DFT results

crystal & system & method & remark & result \\
\hline
GeSe (amorphous) & reaction Ge-Se + CH3OH → Ge-OCH3 + H-Se of one molecule with one Ge-Se bond, single typical bond, r = 2.42 Å, nearest neighbors 3 Se + 1 Ge for the attacked Ge and 2 Ge for the leaving Se, θ(Ge–Se–Ge) = 93° & r²SCAN+rVV10 & not checked against measurements; a learned potential made the glass & relative energy ΔE of the reactant complex (free gas + empty glass = 0) 1.03 eV \\
rhombohedral InGaZnO$_4$ (R3m) with La substituting for 11.1% of the Zn (1.4×10²¹ dopants per cm³) & gallium and zinc occupying different crystal layers, neutral dopant superlattice, r2SCAN cell parameters of the undoped host, SOC excluded & LAK on r²SCAN geometries & the same calculation in HSE06 missed its lab check & BM shift (undoped host, RBA, same electron density n) 1.323 eV; rigid-band electron optical effective mass of the undoped host at equal carrier density 0.466 m_0; unscreened Drude plasma frequency of the pure host with equivalent rigid-band electron doping 2.01 eV \\